Mg2CdHgTe4 (space group Amm2) by DD-RSH-CAM => computed maximum bandgap in the neighbourhood of the Fermi energy 1.940 eV, computed energy gap between occupied and unoccupied states 1.940 eV